Computed values

clean monoclinic ZrO<sub>2</sub>(-111) slab, Cl atom (bonded to Mo, and to Zr of the surface; Cl-Mo 2.70 Å, Cl-surface Zr 2.56 Å) of intact adsorbed MoOCl4, at a coverage of 0.75/nm² | r2SCAN ΔSCF on r2SCAN+rVV10 geometries (remark: not checked against measurements; partly dissociated, with a bond stretched by over 18%) | Cl 2p3/2 binding energy shift relative to Cl bonded to Mo in gas-phase MoOCl<sub>4</sub> -2.56 eV | Cl 2p3/2 CLS in the initial-state approximation, relative to Cl bonded to Mo in isolated MoOCl<sub>4</sub> molecules -1.70 eV | final-state relaxation contribution to the Cl 2p3/2 chemical shift from chlorine bonded to molybdenum in the free MoOCl<sub>4</sub> molecule -0.86 eV
aminated (001)-oriented monoclinic HfO<sub>2</sub> with surface densities of 3.8 nm⁻² for bridging NH<sub>2</sub> and 3.8 nm⁻² for bridging OH, Cl atom (bonded to Cl; accepting an H bond from N) of intact adsorbed Cl2, at a coverage of 0.95/nm² | r2SCAN ΔSCF on r2SCAN+rVV10 geometries (remark: not checked against measurements; the surface is metastable, as it has a lower form; at best metastable, as a reacted form is lower; a bond of the surface opens) | chemical shift ΔE<sub>b</sub> of the chlorine 2p3/2 binding energy relative to chlorine bonded to chlorine in Cl<sub>2</sub> vapour -6.00 eV | Cl 2p3/2 core-level shift in the initial-state approximation (referenced to Cl bonded to Cl in gas-phase Cl<sub>2</sub>) -3.40 eV | Cl 2p3/2 final-state shift with respect to Cl bound to Cl in gas-phase Cl<sub>2</sub> -2.60 eV
hydroxylated (0001)-oriented α-Al<sub>2</sub>O<sub>3</sub> slab with 5.1 singly coordinated and 5.1 bridging OH groups per nm², Cl atom (in ClH2Si; bonded to Si; accepting an H bond from O) of reacted SiH2Cl2 (split into ClH3OSi (with OH from the slab, with no bond to the surface) and Cl (on Al)), at a coverage of 0.73/nm² | HSE06 ΔSCF on r2SCAN+rVV10 geometries (remark: not checked against measurements; other products may be lower) | Cl 2p3/2 binding energy shift relative to Cl bonded to Si in gas-phase SiH<sub>2</sub>Cl<sub>2</sub> -1.18 eV
pristine Ni(111), Cl atom (bonded to 3 Ni of the surface) of reacted MoO2Cl2 (split into ClMoO2 (on Ni) and Cl (on Ni)), at a coverage of 1.20/nm² | PBEsol ΔSCF on r2SCAN+rVV10 geometries (remark: not checked against measurements; other products may be lower) | Cl 2p3/2 BE shift (after adding the work function of the surface without adsorbates, reference: Cl attached to Mo in MoO<sub>2</sub>Cl<sub>2</sub> vapor) -2.64 eV
bare Ta(110), Cl atom (bonded to 3 Ta of the surface) of reacted ClF3 (split into Cl (on Ta) and 3 × F (on Ta)), coverage 0.81 per nm² | PBEsol ΔSCF on r2SCAN+rVV10 geometries (remark: not checked against measurements; other products may be lower) | E<sub>B</sub>(Cl 2p3/2) + Φ(adsorbate-free surface) − E<sub>B</sub>(Cl 2p3/2 of Cl bonded to 3 F in gas-phase ClF<sub>3</sub>) -7.98 eV
pristine Co(0001), Cl atom (bonded to 3 Co of the surface; one of 2 alike) of reacted AlMeCl2 (split into CH3Al (on Co) and 2 × Cl (on Co)), at a coverage of 1.19/nm² | r2SCAN ΔSCF on r2SCAN+rVV10 geometries (remark: not checked against measurements; other products may be lower) | core-level Cl 2p3/2 binding-energy shift (relative to Cl bonded to Al in gaseous AlMeCl2, after adding the adsorbate-free surface's work function) -2.18 eV | initial-state part of the Cl 2p3/2 shift (relative to Cl bonded to Al in gaseous AlMeCl2, after adding the adsorbate-free surface's work function) 1.16 eV | final-state (screening) part of the Cl 2p3/2 shift (relative to Cl bonded to Al in gaseous AlMeCl2, after adding the adsorbate-free surface's work function) -3.34 eV
(2×2) adatom and rest-atom reconstruction of bare Si(111), Cl atom (bonded to Hf; Cl-Hf 2.37 Å; one of 2 alike) of intact adsorbed HfCl4, at a coverage of 0.65/nm² | r2SCAN ΔSCF on r2SCAN+rVV10 geometries (remark: not checked against measurements; the real surface's full reconstruction is left out; partly dissociated, with a bond stretched by over 18%; at best metastable, as a reacted form is lower) | Cl 2p3/2 binding energy shift relative to Cl bonded to Hf in gas-phase HfCl<sub>4</sub> -2.61 eV | Cl 2p3/2 CLS in the initial-state approximation, relative to Cl bonded to Hf in isolated HfCl<sub>4</sub> molecules -0.76 eV | final-state relaxation contribution to the Cl 2p3/2 chemical shift from chlorine bonded to hafnium in the free HfCl<sub>4</sub> molecule -1.85 eV
amorphous SiO<sub>2</sub> surface with OH at an areal density of 4.1 nm⁻², Cl atom (in Cl3Nb; bonded to Nb; accepting an H bond from O; Cl-Nb 2.37 Å) of the adsorbed product of the step O-H* + O-NbCl4* → (O)2NbCl3* + HCl (earlier: NbCl5 binds at O-H and loses Cl as HCl), at a coverage of 0.69/nm² | HSE06 ΔSCF on r2SCAN+rVV10 geometries (remark: not checked against measurements; one small patch, and a learned potential made the glass; the surface is metastable, as it has a lower form; the product may have lower forms) | core-level Cl 2p3/2 binding-energy shift relative to Cl bonded to Nb in gaseous NbCl<sub>5</sub>, a mean over 5 such atoms -1.09 eV